First-principles data

| Crystal | Space group | Case | Functional | Remark | Result |
|---|---|---|---|---|---|
| α-cristobalite SiO2(101) with 4.9 single silanols per nm² | - | band of the antisymmetric Si-C stretch of CH3 bonded to Si (mixed with the rock of CH3 bonded to Si; one mode per cell) at the reacting site before the step O-SiMe3* + MgCp2 → O-Mg(C5H5)* + Si(C5H5)Me3 (earlier: SiMe3(NMe2) binds at O-H and loses NMe2 as HNMe2), 1.6 nm² cell | rev-vdW-DF2 | such values missed their lab check in r2SCAN+rVV10; less sure, as it couples to atoms that were held | harmonic frequency 678 cm^-1 |
| β-Si₃N₄(0001) with NH₂ and NH coverages of 6.0 and 6.0 nm⁻² | - | band of the Si-N stretch of NH2 bonded to Hf and Si (mixed with the motion of the slab's own bonds; 5 modes per cell) at the reacting site before the step N-HfCl3* + N2H4 → N-HfCl2(NHNH2)* + HCl (earlier: HfCl4 binds at N-H and loses Cl as HCl), 1.5 nm² cell | rev-vdW-DF2 | such values missed their lab check in r2SCAN+rVV10 | intensity-weighted mean harmonic frequency 771 cm^-1 |
| diamond-cubic germanium | Fd3̄m, No. 227 | S–P defect pair (S_Ge–P_Ge), at the measured lattice, charge +1, C3v symmetry, local vibrational mode: the 2nd highest of 2, 2-fold degenerate | DFT-PBEsol | - | harmonic mode frequency ω (64-site supercell, Brillouin zone sampled at one point) 294 cm^-1 |
| clean W(110) surface | - | band of the rock of CH3 bonded to Si and W (mixed with the rock of CH3 bonded to Si; the higher in wavenumber of 2 such; one mode per cell) at the reacting site after the step SiMe3(NMe2) → SiMe3* + NMe2*, 1.1 nm² cell | rev-vdW-DF2 | such values missed their lab check in r2SCAN+rVV10; the product may have lower forms | harmonic frequency 822 cm^-1 |
| clean 2×1-reconstructed Si(001) surface | - | band of the symmetric Si-Cl stretch of Cl bonded to Si (one mode per cell) at the reacting site after the step SiCl2(g) → SiCl2* (at neighbouring atoms of two dimers in one row (bare Ge and bare Ge)), 2.4 nm² cell | rev-vdW-DF2 | the product may have lower forms | harmonic frequency 482 cm^-1 |
| wurtzite GaN | P63mc | Ge on Ga's site next to interstitial N, charge +1, C1 but nearly Cs symmetry, local vibrational mode: the 2nd highest of 4, an asymmetric Ge-N-Ga stretch | PBEsol at r2SCAN's lattice | - | harmonic vibrational frequency 794 cm^-1 |
| amorphous InGaZnO₄ with a surface OH density of 6.9 nm⁻² | - | band of the Si-O stretch of O bonded to Ga and Si (one mode per cell) at the reacting site after the step O-H* + Si(OEt)4 → O-Si(OEt)3* + EtOH, 1.2 nm² cell | rev-vdW-DF2 | such values missed their lab check in r2SCAN+rVV10; one small patch, and a learned potential made the glass; the product may have lower forms | harmonic frequency 996 cm^-1 |
| clean Rh(111) surface | - | band of the Al-C stretch of CH3 bonded to Al (mixed with the rock of CH3 bonded to Al; one mode per cell) at the reacting site before the step Cl* + AlMe2* → AlMe2Cl (earlier: AlMe2Cl monomer dissociates at its bond to Cl), 1.0 nm² cell | r2SCAN+rVV10 | such values missed their lab check in r2SCAN+rVV10 | harmonic frequency 677 cm^-1; harmonic band position after H → D exchange 623 cm^-1 |
| 4H-silicon carbide | P6₃mc, No. 186 | Be–B defect pair (Be_Si–B_Si), 4H polytype, charge -1, C1 symmetry, local vibrational mode: the highest of 3, mainly a stretch of C-B | HSE06 at r2SCAN's lattice | may lie within the host's longitudinal optical band | harmonic vibrational frequency 1020 cm^-1 |